Computed values

Within r²SCAN, the (110) facet of cubic Cs2LiFeCl6 in Fm-3m, #225 (t_film = 14.1 Å) (remark: not the ground state) is found to have an ionization potential (IP) of 6.9 eV.
Within GGA-PBEsol, the (11-20) surface of CsCaInBr6 in P312 (10.8 Å film) is found to have an ionization potential (IP) of 6.6 eV.
A (010) film of LuYO4 (about 7 Å thick (on the ordered crystal's own axes), with Sc for the outermost Lu) was studied in GGA-PBEsol, where its ionization potential (IP) equals 4.4 eV.
The (100) surface of Cs2MgI4 in I4/mmm (11.6 Å film) was studied in GGA-PBEsol, where its ionization potential (IP) equals 5.2 eV.
Within HSE, the (11-20) surface of CsLi2BiBr6 in R-3 (3.5 Å film) is found to have an ionization potential (IP) of 7.1 eV.
Within GGA-PBEsol, the (100) facet of tetragonal GaAl4N5 in I-4, #82 (t_film = 10.4 Å) is found to have an ionization potential (IP) of 5.7 eV.
The (010) facet of monoclinic Bi2Te2Se in P21/m, #11 (t_film = 6.5 Å) was studied in HSE12s (remark: doubtful: the cell's symmetry or starting geometry may have kept it from a lower structure), where its ionization potential (IP) equals 5.4 eV.
The (110) facet of monoclinic PbCO2Cl in C2/m, #12 (t_film = 8.3 Å) was studied in r²SCAN, where its ionization potential (IP) equals 6.8 eV.
Within r²SCAN+D3(BJ), an atomically thin sheet of trigonal Sn3S5Se in P31m, #157 (2 monolayers) (remark: doubtful) is found to have an ionization potential (IP) of 6.8 eV.
Within LDA, the (101) facet of tetragonal CoIn2 in I4/mcm, #140 (t_film = 4.2 Å) is found to have an ionization potential (IP) of 4.4 eV.
An atomically thin sheet of monoclinic W3Mo2S7Se3 in Cm, #8 (2 monolayers) was studied in rVV10 (remark: doubtful), where its ionization potential (IP) equals 4.8 eV.
The (110) facet of cubic KBaHgSb in F-43m, #216 (t_film = 14.4 Å) was studied in N12-SX, where its ionization potential (IP) equals 3.1 eV.
The (11-20) facet of rhombohedral ZnReF6 in R-3, #148 (t_film = 7.8 Å) was studied in HISS, where its ionization potential (IP) equals 8.4 eV.
Within MS0, the (101) surface of Rb4SSe in P4/mmm (4.5 Å film) is found to have an ionization potential (IP) of 2.9 eV.
Within r²SCAN+rVV10, a sheet of CaSb2O4 in C2/m (2 layers) is found to have an ionization potential (IP) of 5.3 eV.
The (001) facet of cubic IrSbTe in P213, #198 (t_film = 6.4 Å) was studied in GGA-PBEsol, where its ionization potential (IP) equals 4.8 eV.